DFT results

[r²SCAN] Bi₁₅ScV₁₆O₆₄ (I4̄m2): net spin moment = 0.00 μ_B/atom
[r2SCAN+rVV10] Cs₃(CO₃)Cl (Pnma): net spin moment = 0.00 μ_B/atom
[r²SCAN] Sc₃₅CuSb₁₈P₁₈ (P3m1): net spin moment = 0.00 μ_B/atom
[r2SCAN+U] lutetium manganite (Pnma): net spin moment = 0.80 μ_B/atom
[r²SCAN] Na3AlAs2 (Ibam): net spin moment = 0.00 μ_B/atom
[r²SCAN] Ag8V7MoF48 (P-1): net spin moment = 0.02 μ_B/atom
[r2SCAN+rVV10] LaTa₃O₉ (Cmcm): net spin moment = 0.00 μ_B/atom
[r²SCAN] Cd₂₄Zn₇TiO₃₂ (Cm): net spin moment = 0.00 μ_B/atom
[r2SCAN+rVV10] Tl₃SbS₃ (R3m): net spin moment = 0.00 μ_B/atom
[r2SCAN+rVV10] Ti₂Rh₅Sn (Pbam): net spin moment = 0.00 μ_B/atom
[r²SCAN] La₄CoSi₅O₁₈ (Pm) (remark: the magnetic order is undecided): net spin moment = 0.18 μ_B/atom
[r²SCAN] magnesium indium sulfide (P4₁22): net spin moment = 0.00 μ_B/atom
[r²SCAN] alpha′-Ag₃In (Pm3̄m): net spin moment = 0.00 μ_B/atom
[r²SCAN] Cu₅Au₇ (P4/mmm): net spin moment = 0.00 μ_B/atom
[rev-vdW-DF2] Ca4S3 (R-3m): net spin moment = 0.00 μ_B/atom
[r²SCAN] Cu₃Au₄ (I4/mmm): net spin moment = 0.00 μ_B/atom
[r2SCAN+rVV10] KLaSi(CN₂)₄ (P2₁2₁2): net spin moment = 0.00 μ_B/atom
[r²SCAN] Pb₁₅TiO₁₇ (Pmm2): net spin moment = 0.00 μ_B/atom
[r²SCAN] Zr3InC (Pm-3m): net spin moment = 0.00 μ_B/atom
[r²SCAN] CaRh₂Si₂ (I4/mmm): net spin moment = 0.00 μ_B/atom
[r²SCAN] GdMgIn (P6̄2m): net spin moment = 0.00 μ_B/atom
[r²SCAN] Nb2Ru5Si3 (Cmc21): net spin moment = 0.00 μ_B/atom
[r²SCAN] InOsO₄ (P2/c): net spin moment = 0.00 μ_B/atom
[r²SCAN] YZr₄Ru₅ (P4/mmm): net spin moment = 0.00 μ_B/atom
[r2SCAN+rVV10] ScAu₂ (I4/mmm): net spin moment = 0.00 μ_B/atom
[r²SCAN] Sc₂PdAg (P4/mmm): net spin moment = 0.00 μ_B/atom
[r²SCAN] Ce₂Pd₉Sb₃ (Cmcm): net spin moment = 0.00 μ_B/atom
[HSE06] Cs₂PbO₂ (P1̄): net spin moment = 0.00 μ_B/atom
[r²SCAN] ferroelectric lithium niobate: net spin moment = 0.00 μ_B/atom
[r²SCAN] Ba2HoSbO6 (Fm-3m) (remark: 4f moments left out): net spin moment = 0.00 μ_B/atom
[HSE06] CaMg₂Sb₂ (P3̄m1): net spin moment = 0.00 μ_B/atom
[r²SCAN] Ag5Zn8 (I-43m): net spin moment = 0.00 μ_B/atom